Formula & Symmetry & Theory & Fermi-level density of states g(E$_{F}$) in the presence of SOC [per eV per atom] \\
\hline
Pd$_{6}$SiSb$_{2}$ & P$\bar{6}$2m & r2SCAN & 0.45 \\